Computed values

formula; symmetry; system; functional; computed bandgap [eV]
tetragonal TiTa2NbC4 (110); P4mm; 11.0 Å thick film; HSEsol; 0.00